Simulation summary

We ran HSE on a neutral S vacancy (next to 1 Cd and 5 Pb) in Pb6CdSnS8 [P2/m] (32-atom cell) and found that its computed widest gap near the Fermi level is 0.403 eV and its computed gap between filled and empty levels is 0.403 eV.
When the point defect Ta_Nb (site 1 of 2) in trigonal Ti3Nb2W2N7 [P3m1] (dopant: Ta, 16.7%) is calculated with GGA-PBEsol, the density of states within about 0.4 eV of the Fermi level is 0.368 states/eV per atom.
We ran GGA-PBEsol on a thin (010)-oriented layer of TiV6Mo5 (approximately 13 Å thick, {110} in cubic notation, with tantalum replacing the outermost vanadium) and found that its density of states within about 0.2 eV of the Fermi level is 1.028 states/eV per atom.
When tetragonal CuIn2AsSe2 [I-4m2] is calculated with PET-MAD-S 1.6 (machine-learned potential), the volume is 25.8 Å³ per atom.